Compound & Symmetry & Theory & Remark & Result \\
\hline
Mg$_{3}$Hg$_{3}$Se$_{5}$Te & P3m1, #156 & PET-OMAD-S (machine-learned potential) & - & elastic stiffness c44 10.38 GPa; ν (Hill average) 0.379; speed of sound (longitudinal, polycrystalline) 3.227 km/s; transverse wave speed c$_{T}$ in a polycrystalline solid 1.425 km/s; Debye temperature from elastic wave velocities 156.9 K \\
Y$_{2}$SnS & R$\bar{3}$m, #166 & PET-OMAD-S (machine-learned potential) & - & elastic stiffness c44 55.27 GPa; ν (Hill average) 0.336; speed of sound (longitudinal, polycrystalline) 4.439 km/s; transverse wave speed c$_{T}$ in a polycrystalline solid 2.205 km/s; Debye temperature from elastic wave velocities 256.1 K \\
Hg$_{5}$SeTe$_{4}$ & I$\bar{4}$, #82 & DFT (PBEsol) & - & elastic stiffness c44 21.02 GPa; ν (Hill average) 0.353; speed of sound (longitudinal, polycrystalline) 2.806 km/s; transverse wave speed c$_{T}$ in a polycrystalline solid 1.337 km/s; Debye temperature from elastic wave velocities 139.2 K \\
Mg$_{3}$Sc$_{4}$Hf & P4/mmm, #123 & PET-OMat-S (machine-learned potential) & - & elastic stiffness c44 47.38 GPa; ν (Hill average) 0.267; speed of sound (longitudinal, polycrystalline) 4.886 km/s; transverse wave speed c$_{T}$ in a polycrystalline solid 2.755 km/s; Debye temperature from elastic wave velocities 318.4 K \\
Ag$_{2}$TlPBr$_{6}$ & R$\bar{3}$, #148 & MACE-MPA-0 (machine-learned potential) & - & elastic stiffness c44 3.86 GPa; ν (Hill average) 0.332; speed of sound (longitudinal, polycrystalline) 2.030 km/s; transverse wave speed c$_{T}$ in a polycrystalline solid 1.019 km/s; Debye temperature from elastic wave velocities 105.8 K \\
Li$_{4}$SrSb$_{2}$ & R$\bar{3}$m, #166 & PET-OMAD-S (machine-learned potential) & - & elastic stiffness c44 15.64 GPa; ν (Hill average) 0.194; speed of sound (longitudinal, polycrystalline) 4.007 km/s; transverse wave speed c$_{T}$ in a polycrystalline solid 2.469 km/s; Debye temperature from elastic wave velocities 287.5 K \\
In$_{2}$TeSe & R3m, #160 & rev-vdW-DF2 & - & elastic stiffness c44 8.84 GPa; ν (Hill average) 0.271 \\
Ti$_{2}$N & P$\bar{3}$m1, #164 & MACE-MPA-0 (machine-learned potential) & doubtful: the cell is unstable against strain in DFT & elastic stiffness c44 30.79 GPa; ν (Hill average) 0.331; speed of sound (longitudinal, polycrystalline) 7.312 km/s; transverse wave speed c$_{T}$ in a polycrystalline solid 3.678 km/s; Debye temperature from elastic wave velocities 530.4 K \\
CdZn$_{5}$S$_{4}$Se$_{2}$ & P3m1, #156 & Stillinger-Weber (force field) & - & elastic stiffness c44 30.85 GPa; ν (Hill average) 0.317; speed of sound (longitudinal, polycrystalline) 5.198 km/s; transverse wave speed c$_{T}$ in a polycrystalline solid 2.693 km/s; Debye temperature from elastic wave velocities 322.2 K \\
MgScPt$_{2}$Ga$_{2}$ & P$\bar{3}$m1, #164 & PET-MAD-S 1.6 (machine-learned potential) & - & elastic stiffness c44 35.23 GPa; ν (Hill average) 0.324; speed of sound (longitudinal, polycrystalline) 4.147 km/s; transverse wave speed c$_{T}$ in a polycrystalline solid 2.117 km/s; Debye temperature from elastic wave velocities 276.9 K \\
CaLa$_{2}$Ir & R3m, #160 & PET-OMat-S (machine-learned potential) & - & elastic stiffness c44 8.78 GPa; ν (Hill average) 0.309; speed of sound (longitudinal, polycrystalline) 2.570 km/s; transverse wave speed c$_{T}$ in a polycrystalline solid 1.351 km/s; Debye temperature from elastic wave velocities 134.4 K \\
RhNaF6 & No. 148 & CHGNet 0.3.0 (machine-learned potential) & - & elastic stiffness c44 9.09 GPa; ν (Hill average) 0.368; speed of sound (longitudinal, polycrystalline) 2.851 km/s; transverse wave speed c$_{T}$ in a polycrystalline solid 1.304 km/s; Debye temperature from elastic wave velocities 176.9 K \\